* wurtzite gallium(III) nitride, point defect Ge(N), charge +1, spin 1, about C3v symmetry, nucleus: Ga with 4 N at 1.92 to 1.96 Å, 4.98 Å from the atom with the most spin, mean of 6 alike: DFT-HSE06 (remark: the isotropic part lacks core polarization) isotropic ⁶⁹Ga hyperfine coupling a 8.44 MHz, axial ⁶⁹Ga hyperfine coupling b (A∥ = a + 2b) 2.08 MHz
* beta-gallia in C2/m, monoclinic, point defect O(i), charge -1, spin 1/2, about Ci symmetry, nucleus: Ga with 6 O at 1.87 to 2.11 Å, 3.43 Å from the atom with the most spin, mean of 2 alike: PBEsol on HSE06 geometries (remark: this charge is never the stable one; the isotropic part lacks core polarization) isotropic ⁶⁹Ga hyperfine coupling a -18.8 MHz, axial ⁶⁹Ga hyperfine coupling b (A∥ = a + 2b) 1.15 MHz
* IGZO (InGaZnO4) in P2/m, monoclinic, O(i)–Mg(Zn) complex, Ga and Zn ordered in rows, charge +1, spin 1/2, about Cs symmetry, nucleus: Ga with 5 O at 1.87 to 2.14 Å, 4.49 Å from the atom with the most spin, mean of 2 alike: PBEsol on HSE06 geometries (remark: the isotropic part lacks core polarization) isotropic ⁶⁹Ga hyperfine coupling a -7.05 MHz, axial ⁶⁹Ga hyperfine coupling b (A∥ = a + 2b) 0.72 MHz